Computed values

crystal, space group, theory, result
Cs2RbYF6, P21/c, r2SCAN, density 4.12 g/cm³; energy relative to competing phases -14 meV/atom; energy of cohesion 4.73 eV atom⁻¹
EuMn2Si2, I4/mmm, r2SCAN, volume per atom 17.9 Å³/atom